Calculated properties

Within rev-vdW-DF2, BH3(ads) → BH2(ads) + H(ads) on Mo(110) at an O precoverage of 10.7 nm⁻² (1.12 nm² cell) (remark: not checked against measurements; the layer rearranges into a higher form than its reference, and a lower one may exist; the layer rearranges into a lower form than its reference; the layer has a lower arrangement that the search missed) is found to have a surface reaction energy ΔE, each adsorbate in its own cell of -0.34 eV.
the gas-phase reaction ZrPh4 → ZrPh3 + Ph was studied in ωB97M(2)//PBE0-D3(BJ) (remark: not checked against measurements), where its bond dissociation enthalpy at 298 K equals 353.5 kJ/mol.
Within ωB97M-V//PBE0-D3(BJ), gaseous MoCl5 is found to have a spin multiplicity of the lowest-energy spin state of 2.
Within ωB97X-D3(BJ), gaseous CF3CH2CF3⁻ (doublet, rearranged, anion of: 1,1,1,3,3,3-hexafluoropropane) (remark: the ion is at best metastable) is found to have a closest C-F distance of 1.359 Å, a shortest C-C distance of 1.443 Å and a closest C-H distance of 1.095 Å.
Within HSE06, a B monovacancy in cubic boron arsenide [F-43m] (in its lowest form at each charge) (remark: the spin is unsure; not checked against measurements) is found to have an elastic dipole P at charge 0, with Pij = P δij (positive for expansion of the host) of -0.4 eV.
Within RPBE//rev-vdW-DF2, AlHCl_ads → AlCl_ads + H_ads on aluminum-terminated Al3Ta(110) (remark: the top lies below the separated reactants or products) is found to have an activation energy from the adsorbed reactant of 0.59 eV.
Within HSE06 on r²SCAN geometries, a Zn atom (bonded to 4 O; 2.45 Å from the defect) at interstitial H (charge +1; as a hydroxyl; nearest metals Ga at 2.4 Å, Zn at 2.5 Å, Ga at 2.7 Å, Ga at 2.8 Å and Zn at 2.8 Å) in amorphous Ga-Zn oxide (Ga:Zn = 2:1) (remark: such values missed their lab check; a learned potential made the glass) is found to have a zinc-67 quadrupolar coupling C_Q of 19.9 MHz.
The reaction Si-N + HF → Si-F + H-N of one molecule with one Si-N bond in H-containing amorphous SiOCN (11 at.% H, simulated as Si40O40N18C10H14) (at one 1.72 Å bond picked as typical, with the attacked Si bonded to 2 O and 2 N, and the leaving N to 3 Si at angles of 122° and 127° to the bond) was studied in r²SCAN+rVV10 (remark: the glass is a bond-switching model; the attacked bond doesn't fully break), where its zero-point energy correction to the transition-state energy relative to the free gas and the empty glass equals -0.01 eV and its zero-point energy correction to the reaction energy (relative to the free gas and the empty glass) equals 0.13 eV.
Within r²SCAN, a N interstitial in Pd (palladium) [Fm-3m] (most stable site with zero-point energy, N next to 6 Pd, N taken from NH3 with release of H2) (remark: this method missed its lab check on heats of solution; run without spin, though r2SCAN would give the crystal moments) is found to have a solution energy E_sol including zero-point energy of 1.86 eV.
Within PBEsol, N diffusion in bulk fcc Rh (remark: the same calculation in r2SCAN missed its lab check) is found to have an activation energy of diffusion, Ea, with any defect formation energy included of 1.40 eV.
tris(N,N'-diisopropylformamidinato)yttrium adsorbed on α-cristobalite SiO2(101) with 4.9 single silanols per nm² (coverage 0.61 per nm², intact) was studied in r²SCAN+rVV10, where its net Bader charge of the adsorbate equals 0.10 e and its ΔE_vac on adsorption equals -0.71 eV.
A Ga atom (bonded to 5 O; 3.37 Å from the defect) at an O vacancy holding one H (charge -1; as H on metal; the missing O was bonded to 1 Ga and 2 Zn; nearest metals Zn at 1.6 Å, Ga at 1.6 Å, Zn at 2.2 Å, Zn at 2.6 Å and In at 3.3 Å) in amorphous oxide with a metal composition of In:Ga:Zn = 2:1:1 was studied in r²SCAN (remark: not checked against measurements; a learned potential made the glass; the structure isn't a minimum in HSE06; it may ionize in a larger cell; metals trap two of the electrons, and in HSE06 such forms are almost never as stable as charge +1; without the cell's charged background, about 0.2 eV higher per unit of positive charge; with the core hole its sign may differ), where its ΔEB(Ga 1s, initial state) with respect to the pristine-film Ga average equals -0.42 eV and its defect-induced initial-state shift in the Ga 1s binding energy of the same atom equals -0.03 eV.
dissociative electron capture by gaseous BH2Br to give BH2⁻ and atomic bromine was studied in ωB97M-V//ωB97X-D3(BJ) (remark: not checked against measurements; a ground state's spin is unsure), where its 0 K thermochemical limit for the reaction equals 4.27 eV.
Within LAK on r²SCAN geometries, an O atom (bonded to 1 In, 1 Ga and 2 Zn; 2.86 Å from the defect) at an O vacancy (charge 0; the missing O was bonded to 1 In and 2 Ga; nearest metals Ga at 1.9 Å, In at 2.2 Å, Ga at 3.0 Å, In at 3.0 Å and Zn at 3.5 Å) in InGaZnO4 with an amorphous structure (remark: such values missed their lab check; a learned potential made the glass; includes a lasting rearrangement of the glass) is found to have a ¹⁷O QCC (C_Q) of -3.22 MHz.
Within binary-encounter-Bethe (BEB) theory on Hartree-Fock orbitals with an ωB97M-V threshold, gaseous GeMe3(SiH3) (name: trimethyl(silyl)germane) (remark: not checked against measurements) is found to have a total ionisation cross section σ_ion for 10 eV electrons of 0.118 Å², a total ionisation cross section σ_ion for 12 eV electrons of 0.707 Å², a total ionisation cross section σ_ion for 15 eV electrons of 2.36 Å², a total ionisation cross section σ_ion for 20 eV electrons of 6.48 Å², a total ionisation cross section σ_ion for 30 eV electrons of 12.1 Å² and a total ionisation cross section σ_ion for 50 eV electrons of 16.2 Å².
Within ωB97M-V//ωB97X-D3(BJ), the unimolecular decomposition of the free CaI cation to I + Ca⁺ (remark: not checked against measurements) is found to have a ΔE_diss(0 K) of 2.84 eV.
the second transition state in the aqueous cleavage of the Si-N bond of Si(OH)3-NH2 (a cluster model of silicon nitride) by F⁻ (1 further explicit water, etchant at 1 mol/L, associative path; at this point: H transfer) was studied in B3LYP-D4/C-PCM, where its distance between the central Si and the leaving N equals 1.885 Å and its magnitude of the imaginary vibrational frequency equals 1048 1/cm.
gaseous Mo(CO)6 (name: hexacarbonylmolybdenum) was studied in ωB97M-V//ωB97X-D3(BJ) (remark: not checked against measurements), where its adiabatic electron affinity (AEA) equals 0.30 eV and its vertical detachment energy of the anion equals 1.21 eV.
Within rev-vdW-DF2, N2O(ads) → NO(ads) + N(ads) on the Ru(0001) surface is found to have a r‡(N–N), breaking bond of 1.62 Å, an imaginary frequency of the transition state (magnitude, rigid slab) of 340 1/cm, a transition-state net Bader charge of the adsorbate of -1.18 e and a ZPE(TS) − ZPE(reactant state) of -0.02 eV.
the gas-phase ligand exchange Ir(MeCp)(chd) + Al(CH3)3 → Ir(CH3)(chd) + Al(MeCp)(CH3)2 (chd: 1,3-cyclohexadiene) was studied in transition-state theory with Eckart tunneling on PW6B95-D3(BJ)//ωB97X-D3(BJ) (remark: not checked against measurements; in ωB97M-V at 300 °C it's limited by the products' separation, so only an upper bound), where its log₁₀ of the rate coefficient in cm³ molecule⁻¹ s⁻¹ at 100 °C in the high-pressure limit equals -32.5, its log₁₀ of the rate coefficient in cm³ molecule⁻¹ s⁻¹ at 200 °C in the high-pressure limit equals -27.4, its log₁₀ of the rate coefficient in cm³ molecule⁻¹ s⁻¹ at 300 °C in the high-pressure limit equals -24.1 and its log₁₀ of the rate coefficient in cm³ molecule⁻¹ s⁻¹ at 400 °C in the high-pressure limit equals -22.2.
The reaction Sn(acac)3* + Hacac(g) → Sn(acac)4* + H* (on O) at a top Sn atom (originally bonded to 5 O) on bare rutile SnO2(110) (1.29 nm² cell) was studied in RPBE//r²SCAN+rVV10 (remark: not checked against measurements; a state may be metastable; crowded by its periodic images; sensitive to the slab's thickness), where its reaction energy of the ligand's uptake equals -0.22 eV.
Ru at the Al position in ordered Sc0.125Al0.875N [Cm] (an ordered alloy, on the 2a site with 4 N neighbours at a mean 1.91 Å) was studied in r²SCAN (remark: the spin is unsure), where its no. of unpaired e⁻ (charge +3) equals 2, its no. of unpaired e⁻ (charge +2) equals 1, its no. of unpaired e⁻ (charge +1) equals 0.0, its no. of unpaired e⁻ (charge 0) equals 1, its no. of unpaired e⁻ (charge -2) equals 3 and its no. of unpaired e⁻ (charge -3) equals 2.
Al interstitial at the Si-core 90° basal Shockley partial dislocation in SiC (silicon carbide) [P63mc] (4H polytype, Burgers vector 1/3⟨1-100⟩, line along ⟨11-20⟩, glide plane (0001), core structure: glide set, with the double-period reconstruction, one defect per 12.3 Å of line) was studied in r²SCAN, where its d_min(Al–X) in bulk, X = any neighboring atom, charge state +3 equals 1.89 Å and its Löwdin atomic charge on Al in the bulk (q = +3) equals 0.89 e.
aqueous [MoO3F(H2O)]⁻ (distorted trigonal bipyramidal, singlet) was studied in B3LYP-D4/C-PCM with no outer waters, where its Mo-F distance equals 1.927 Å, its length of the terminal Mo–oxo bond equals 1.735 Å and its Mo–OH₂ distance equals 2.574 Å.
Within HSE06 on r²SCAN+rVV10 geometries, the 180° domain boundary on (21-30) in wurtzite InN (an IDB* with a kink every 2½ cells, whose step moves those kinks, at +2% biaxial strain across the polar axis) (remark: not checked against measurements) is found to have a domain wall energy density of 204 mJ/m² and a domain-wall migration barrier per unit area of 109.9 mJ/m².
CH3N(CH3)CHCHN(CH3)CH3 adsorbed on Co(0001) was studied in detailed balance with unit sticking on r²SCAN+rVV10//rev-vdW-DF2 (remark: the same calculation in rev-vdW-DF2 missed its lab check on binding energies), where its lg(k_des/s⁻¹) at T = 200 °C equals -3.8, its lg(k_des/s⁻¹) at T = 300 °C equals 0.3 and its lg(k_des/s⁻¹) at T = 400 °C equals 3.1.
An O vacancy holding one H (charge 0; as H on metal; the missing O was bonded to 3 In and 1 Ga; nearest metals In at 2.2 Å, Ga at 2.5 Å, In at 2.7 Å, In at 2.9 Å and Zn at 3.4 Å) in amorphous In-Ga-Zn oxide (In:Ga:Zn = 5:1:6) was studied in LAK on r²SCAN geometries (remark: not checked against measurements; a learned potential made the glass; it may ionize in a larger cell; this form is never the stable one in HSE06), where its RMS field spread σB of the whole In, Ga and H EPR hyperfine pattern about its center of gravity equals 53.5 mT, its overall ESR hyperfine broadening from In, Ga and H nuclei (standard deviation σ, single dominant nucleus excluded) equals 16.9 mT and its effective fraction of the ~160-atom cell over which the spin is delocalised (participation ratio) equals 0.057.
Within r²SCAN+rVV10, a short-circuited SrRuO3/PbTiO3/SrRuO3 (001) capacitor with a tetragonal P4mm film and SrO-terminated electrodes (17 cation planes thick, ending in TiO2, cubic perovskite SrRuO3 strained to fit the film, abrupt single-domain model, with Al in place of all the outermost cations at its top interface, polarized toward the top interface, reached by spontaneous reversal from the opposite polarity) (remark: not checked against measurements) is found to have an out-of-plane strain at the film centre with respect to bulk constrained to the same in-plane lattice of -1.7 % and a bulk value of the average out-of-plane cation–anion polar shift of 0.41 Å.
Within ωB97M-V//r²SCAN+rVV10, NbCl5 adsorbed on a free monolayer of MoS2 (coverage 0.72 per nm², intact) (remark: not checked against measurements) is found to have an energy of adsorption, negative when adsorption is favorable of -0.59 eV.
the gas-phase reaction e + VI2 → VI + I⁺ + 2e was studied in PBE0-D3(BJ)//ωB97X-D3(BJ) (remark: not checked against measurements; includes a large, rough spin-orbit shift), where its 0 K thermochemical limit for the reaction equals 13.64 eV.
A Ge interstitial in Si (silicon) (charge 0, atom: Si with 6 Si at 2.32 to 2.95 Å and 1 Ge at 2.45 Å, part of the defect) was studied in r²SCAN ΔSCF (remark: such values missed their lab check; one k-point can split like atoms by about 0.3 eV; the frozen core may make Si's shifts 10 to 20% too large), where its ΔBE(Si 2p) vs. defect-free bulk equals -0.05 eV, its initial-state Si 2p binding-energy shift with respect to the pristine crystal equals 0.21 eV and its screening contribution to the Si 2p binding-energy shift with respect to the pristine crystal equals -0.26 eV.
Within CCSD(T) with measured sublimation enthalpies and rev-vdW-DF2's formation energy of the solid, the reaction Ni(dmap)2(g) + 2 SiH3CH3(g) → NiSi2(s) + CH3N(CH3)CH2C(CH3)O(g) + CH3NCH2(g) + HCHO(g) + C2H2(g) + 5 H2(g) + 2 CH3(g) (dmap: 1-dimethylamino-2-propoxide) is found to have a ΔH_rxn(298 K) of 7.93 eV.